Formula & Space group & Functional & σ$_{abs}$/V for a small spherical nanoparticle in water at λ = 400–700 nm [μm²/μm³] & σ$_{abs}$/V for a small spherical nanoparticle in water at λ = 700–1350 nm [μm²/μm³] \\
\hline
HfZrPd & I4mm, #107 & r²SCAN & 13 & 4.3 \\
HfWB$_2$ & Amm2, #38 & r²SCAN & 15 & 3.4 \\
V$_2$RuIr$_5$ & Pbam, #55 & r²SCAN & 5.9 & 2.2 \\
HoPtAl & Pnma & r²SCAN & 19 & 5.0 \\
Sr3Zn4Sn4 & Immm & r²SCAN & 16 & 6.9 \\
Ca3Ag6In5 & Immm & r²SCAN & 23 & 4.2 \\
Ba$_2$Au$_2$BiSb & P-6m2, #187 & r²SCAN+rVV10 & 15 & 2.3 \\
Mg$_3$PtGa$_3$Si$_2$ & P-62m, #189 & r²SCAN & 8.5 & 3.3 \\
BaMgGa & Pnma, #62 & r²SCAN & 16 & 6.9 \\
Mo2Fe3B2 & Cmmm & r²SCAN & 11 & 4.5 \\
BaPdGa & P2$_1$3, #198 & r²SCAN & 22 & 7.5 \\
ZrCuZnSn & Pmmm, #47 & r²SCAN & 13 & 6.9 \\